## GeSi2O6 in C2, +2.4% uniaxial strain along [001], other dimensions held
PBEsol results
average nearest-neighbor distance ⟨dNN⟩: 1.640 angstrom

## SnO, 2D form, +3% uniaxial strain along the shortest lattice vector, other dimensions fixed
r2SCAN results
average nearest-neighbor distance ⟨dNN⟩: 2.231 angstrom
geometric thickness (center to center of the outermost atoms): 2.318 angstrom
min. O–1NN distance: 2.231 angstrom
longest center-to-vertex distance in the O coordination polyhedron: 2.250 angstrom

## MoReTe₄, 2D form
PBE results
average nearest-neighbor distance ⟨dNN⟩: 2.707 angstrom
geometric thickness (center to center of the outermost atoms): 4.039 angstrom
unit-cell edge length a: 3.412 angstrom
b: 6.286 angstrom
⟨dNN⟩ (Te site, 3-fold coordination): 2.752 angstrom

## TiZn₂ in P6₃/mmc, at the lattice parameters of MgZn₂
PBEsol results
average nearest-neighbor distance ⟨dNN⟩: 2.663 angstrom
⟨dNN⟩ (Ti site, 16-fold coordination): 3.030 angstrom

## rutile HfO₂ in P4₂/mnm
r2SCAN results
remark: doubtful: two programs disagree under PBEsol
average nearest-neighbor distance ⟨dNN⟩: 2.078 angstrom
unit-cell edge length a: 4.816 angstrom
⟨dNN⟩ (Hf site, 6-fold coordination): 2.080 angstrom

## PbMgSe2 in P3m1, on the lattice of PbCdSe2
PBE results
average nearest-neighbor distance ⟨dNN⟩: 2.736 angstrom
⟨dNN⟩ (Mg site, 4-fold coordination): 2.670 angstrom

## In5AgTe3 in P-62m, on the lattice of Na5AgTe3
r2SCAN results
average nearest-neighbor distance ⟨dNN⟩: 3.041 angstrom
mean distance between the In site and its first-shell neighbors: 3.412 angstrom

## PtNi₃Ge₄ in Pm, (100) in-plane biaxial strain of +2.25%, no out-of-plane cell relaxation
PBEsol results
average nearest-neighbor distance ⟨dNN⟩: 2.386 angstrom
min. Ni–1NN distance: 2.328 angstrom
longest center-to-vertex distance in the Ni coordination polyhedron: 2.944 angstrom

## In₂VPO₈ in Amm2, (001) in-plane biaxial strain of +3.6%, no out-of-plane cell relaxation
r2SCAN results
average nearest-neighbor distance ⟨dNN⟩: 1.705 angstrom
min. In–1NN distance: 2.078 angstrom
longest center-to-vertex distance in the In coordination polyhedron: 2.365 angstrom

## wurtzite GaP, at the lattice parameters of AlP
r2SCAN results
average nearest-neighbor distance ⟨dNN⟩: 2.368 angstrom
⟨dNN⟩ (Ga site, 4-fold coordination): 2.370 angstrom

## LiBr in I4/mmm, on the lattice of LiCl
rev-vdW-DF2 results
average nearest-neighbor distance ⟨dNN⟩: 2.514 angstrom
⟨dNN⟩ (Br site, 5-fold coordination): 2.528 angstrom

## tetragonal SrC2 in I4/mmm, +3% uniaxial strain along [001], other dimensions held
PBE results
average nearest-neighbor distance ⟨dNN⟩: 1.801 angstrom
min. C–1NN distance: 1.265 angstrom
longest center-to-vertex distance in the C coordination polyhedron: 1.265 angstrom

## ZrSnSe₄, 2D form
LDA results
average nearest-neighbor distance ⟨dNN⟩: 2.668 angstrom
geometric thickness (center to center of the outermost atoms): 3.184 angstrom
unit-cell edge length a: 3.684 angstrom
b: 6.645 angstrom
⟨dNN⟩ (Se site, 3-fold coordination): 2.688 angstrom

## RuIr₂VO₈ in Cmm2, at the lattice parameters of RuIr₂NbO₈
PBE results
average nearest-neighbor distance ⟨dNN⟩: 1.978 angstrom
⟨dNN⟩ (V site, 6-fold coordination): 1.966 angstrom

## InAl2As3 in Imm2, on the lattice of InAl2P3
PBEsol results
average nearest-neighbor distance ⟨dNN⟩: 2.393 angstrom
⟨dNN⟩ (As site, 4-fold coordination): 2.427 angstrom

## WSnS₄, 2D form
PBE results
average nearest-neighbor distance ⟨dNN⟩: 2.454 angstrom
geometric thickness (center to center of the outermost atoms): 3.140 angstrom
unit-cell edge length a: 3.364 angstrom
b: 6.401 angstrom
⟨dNN⟩ (Sn site, 6-fold coordination): 2.710 angstrom